Calculated properties

The reaction Mg-O + HF → Mg-F + H-O of one molecule with one Mg-O bond in amorphous MgSiO3 network (at one 3.05 Å bond picked as typical, with the attacked Mg bonded to 5 O, and the leaving O to 2 Si at angles of 77° and 149° to the bond, with the molecule beside it, before it reacts) was studied in r2SCAN+rVV10 (remark: a learned potential made the glass; other bonds change too), where its Mg(attacked)–O(leaving) distance equals 2.95 Å, its r(Mg_attacked–F_molecule) equals 1.99 Å, its F(molecule)–H(transferred) distance equals 1.03 Å and its O(leaving)–H(transferred) distance equals 2.69 Å.
The reaction Mg-O + H2O → Mg-OH + H-O of one molecule with one Mg-O bond in amorphous CaMgSi2O6 network (at one 2.01 Å bond picked as typical, with the attacked Mg bonded to 6 O, and the leaving O to 1 Si, 2 Mg and 1 Ca at angles of 100°, 110° and 126° to the bond, in the product) was studied in r2SCAN+rVV10 (remark: a learned potential made the glass; other bonds change too; the attacked bond doesn't fully break), where its Mg(attacked)–O(leaving) distance equals 2.04 Å, its r(Mg_attacked–O_molecule) equals 1.97 Å, its O(molecule)–H(transferred) distance equals 3.54 Å and its O(leaving)–H(transferred) distance equals 1.01 Å.